Simulation summary

bixbyite In2O3, pair made of a Mg substitutional on In and a N substitutional on O, charge +2, spin 1, on the In site with 6 O at a mean 2.19 Å, about C1 symmetry, nucleus: In with 5 O at 2.10 to 2.18 Å and 1 N at 2.51 Å, 2.51 Å from the atom with the most spin; PBEsol on HSE06 geometries; e²Qq/h of ¹¹⁵In 184 MHz; spin-up minus spin-down electron count in the atom's Voronoi cell 0.024 electrons